Calculated properties

ZnHgMg₂Te₂S₂ in Fmm2
functional: r²SCAN+rVV10
remark: doubtful: it includes the strain energy of another functional's geometry
formation energy referenced to the I4̄2m phases of Mg₂HgZnS₄ and Mg₂HgZnTe₄: 40.15 meV/atom

Mg2HgZnTeS3 in Cm
functional: DFT-LDA
remark: doubtful: it includes the strain energy of another functional's geometry
formation energy referenced to the I4̄2m phases of Mg₂HgZnS₄ and Mg₂HgZnTe₄: 28.32 meV/atom